First-principles data

Compound & Case & Theory & Remark & Energy relative to the average of the two neighboring charge states (positive if this form is never stable) [eV] \\
\hline
amorphous InGaZnO4 & O vacancy (charge +1; the missing O was bonded to 2 In and 1 Ga; nearest metals In at 1.7 Å, Ga at 1.9 Å, In at 2.3 Å, Ga at 3.7 Å and Ga at 3.7 Å) & HSE06 & not checked against measurements; a learned potential made the glass & 1.10 \\